{"formula": "HfNbSn2S8", "case": "sheet", "xc": "hybrid DFT (HSE06)", "density of states within about 0.4 eV of the Fermi energy [states/eV per atom]": 0.230}
{"formula": "AlAuNb", "sg": "#187", "case": "Zn-on-Al substitution, 1/12 substitution", "xc": "r2SCAN+SOC", "density of states within about 0.4 eV of the Fermi energy [states/eV per atom]": 0.572}
{"formula": "HfTa5Mo6", "sg": "Immm", "xc": "hybrid DFT (HSE06)", "density of states within about 0.4 eV of the Fermi energy [states/eV per atom]": 0.797}
{"formula": "BaAl4", "sg": "I4/mmm", "xc": "MS2", "density of states within about 0.4 eV of the Fermi energy [states/eV per atom]": 0.258}
{"formula": "TiKF2Cl2", "sg": "#123", "case": "Ba-on-K substitution, 1/4 substitution", "xc": "vdW-DF-C09", "density of states within about 0.4 eV of the Fermi energy [states/eV per atom]": 0.383, "spin polarization near the Fermi level [%]": 98.92, "total magnetic moment per cell [μ_B]": 4.998, "largest single-site spin moment (m_max) [μ_B]": 1.132}
{"formula": "Bi2AgF8", "sg": "#12", "case": "neutral Bi monovacancy, 33-atom host supercell", "xc": "BEEF-vdW", "remark": "doubtful: the average over energy may be far from the value at the Fermi level itself, and can even change the other way", "density of states within about 0.4 eV of the Fermi energy [states/eV per atom]": 0.213}
{"formula": "Zr3S4Te2", "sg": "#156", "case": "neutral Zr monovacancy (site 2 of 3), 36-atom host supercell", "xc": "rVV10", "remark": "doubtful: the cell, or its vacuum, may be too small for this result", "density of states within about 0.4 eV of the Fermi energy [states/eV per atom]": 0.264}
{"formula": "MoSi2", "sg": "Pnma", "case": "Al substituting for Si (10-fold site), 1 in 16", "xc": "hybrid DFT (HSE06)", "density of states within about 0.4 eV of the Fermi energy [states/eV per atom]": 0.125}
{"formula": "Sn3Pt2", "sg": "#194", "xc": "N12", "density of states within about 0.4 eV of the Fermi energy [states/eV per atom]": 0.343}
{"formula": "orthorhombic FeLaO3", "sg": "#62", "case": "Zr-on-La substitution, 1/8 substitution", "xc": "DFT (PBEsol)", "density of states within about 0.4 eV of the Fermi energy [states/eV per atom]": 0.545, "spin polarization near the Fermi level [%]": -66.42, "total magnetic moment per cell [μ_B]": 24.62, "largest single-site spin moment (m_max) [μ_B]": 2.958}
{"formula": "Ni2TiHfGe4", "sg": "#99", "xc": "optB88-vdW", "density of states within about 0.4 eV of the Fermi energy [states/eV per atom]": 0.670}
{"formula": "PdTi3", "sg": "#223", "case": "Ta-on-Ti substitution, 1/24 substitution", "xc": "BEEF-vdW", "density of states within about 0.4 eV of the Fermi energy [states/eV per atom]": 1.322}
{"formula": "half-Heusler NiMgSb", "case": "Cd-on-Mg substitution, 25% Cd-doped", "xc": "DFT (LDA)", "density of states within about 0.4 eV of the Fermi energy [states/eV per atom]": 0.466}
{"formula": "Ca2MgPt4Si3", "sg": "P-4m2", "case": "Pb substituting for Si (4-fold site), 1 in 12", "xc": "r2SCAN+rVV10", "density of states within about 0.4 eV of the Fermi energy [states/eV per atom]": 0.465}
{"formula": "W3TaSe6Te2", "sg": "#187", "case": "neutral Te monovacancy, 36-atom host supercell", "xc": "rev-vdW-DF2", "density of states within about 0.4 eV of the Fermi energy [states/eV per atom]": 0.234}
{"formula": "FeTiK2O6", "sg": "#99", "case": "neutral Fe monovacancy, 40-atom host supercell", "xc": "DFT (PBEsol)", "density of states within about 0.4 eV of the Fermi energy [states/eV per atom]": 0.290, "spin polarization near the Fermi level [%]": 28.33, "total magnetic moment per cell [μ_B]": 5.11, "largest single-site spin moment (m_max) [μ_B]": 1.968}
{"formula": "VInCd2As4", "sg": "#82", "case": "Ti-on-vanadium substitution, 1/4 substitution", "xc": "DFT (PBEsol)", "density of states within about 0.4 eV of the Fermi energy [states/eV per atom]": 0.363}
{"formula": "InAu2", "sg": "#139", "case": "Ni-on-Au substitution, 1/18 substitution", "xc": "r2SCAN+rVV10", "density of states within about 0.4 eV of the Fermi energy [states/eV per atom]": 0.330}
{"formula": "Bi4InBa", "sg": "#216", "xc": "r2SCAN+SOC", "remark": "doubtful", "density of states within about 0.4 eV of the Fermi energy [states/eV per atom]": 0.468}
{"formula": "B2 AlFe", "case": "Hg-on-Al substitution, 25% Hg-doped", "xc": "BLYP", "remark": "doubtful: the result may owe much to the strain of another method's geometry", "density of states within about 0.4 eV of the Fermi energy [states/eV per atom]": 1.304, "spin polarization near the Fermi level [%]": -55.13, "total magnetic moment per cell [μ_B]": 6.357, "largest single-site spin moment (m_max) [μ_B]": 1.729}
{"formula": "In8AuPd6", "sg": "#148", "xc": "r2SCAN+SOC", "density of states within about 0.4 eV of the Fermi energy [states/eV per atom]": 0.349}
{"formula": "TiWHf2C4", "sg": "#160", "xc": "HISS", "density of states within about 0.4 eV of the Fermi energy [states/eV per atom]": 0.161}
{"formula": "WSn3Se8", "sg": "#164", "xc": "r2SCAN+rVV10", "density of states within about 0.4 eV of the Fermi energy [states/eV per atom]": 0.415}
{"formula": "AgGa3Al", "sg": "P63mc", "xc": "DFT (LDA)", "remark": "doubtful", "density of states within about 0.4 eV of the Fermi energy [states/eV per atom]": 0.338}
{"formula": "La2Pd3Zn6", "sg": "P31m", "case": "neutral La vacancy, 33-atom cell", "xc": "r2SCAN+SOC", "density of states within about 0.4 eV of the Fermi energy [states/eV per atom]": 0.460}
{"formula": "Co2YP2", "sg": "#164", "case": "neutral P monovacancy, 30-atom host supercell", "xc": "DFT (PBEsol)", "density of states within about 0.4 eV of the Fermi energy [states/eV per atom]": 0.714}
{"formula": "Al2GaC", "sg": "#194", "case": "Si-on-Ga substitution, 25% Si-doped", "xc": "vdW-DF3-opt1", "density of states within about 0.4 eV of the Fermi energy [states/eV per atom]": 0.216}
{"formula": "Sn2Zn2CaBa", "sg": "#44", "xc": "DFT (PBEsol)", "density of states within about 0.4 eV of the Fermi energy [states/eV per atom]": 0.326}
{"formula": "Ti2WC2", "sg": "R3m", "xc": "hybrid DFT (HSE06)", "density of states within about 0.4 eV of the Fermi energy [states/eV per atom]": 0.185, "shear modulus (VRH average) [GPa]": 140.2, "isotropic Young's modulus in the Voigt–Reuss–Hill (VRH) scheme [GPa]": 358.0, "C11 [GPa]": 455.2, "C12 [GPa]": 202.4, "C13 [GPa]": 142.2}
{"formula": "Sc8C2O", "sg": "#12", "case": "neutral C monovacancy, 33-atom host supercell", "xc": "DFT (r2SCAN)", "density of states within about 0.4 eV of the Fermi energy [states/eV per atom]": 1.072}
{"formula": "IrBa6O2", "sg": "#12", "case": "Sr-on-Ba substitution (next to 3 O), 1/18 substitution", "xc": "r2SCAN+SOC", "density of states within about 0.4 eV of the Fermi energy [states/eV per atom]": 0.654}
{"formula": "GaZn2Sc3", "sg": "#123", "case": "neutral Sc-on-Zn antisite, 24-atom host supercell", "xc": "DFT (PBEsol)", "density of states within about 0.4 eV of the Fermi energy [states/eV per atom]": 0.959}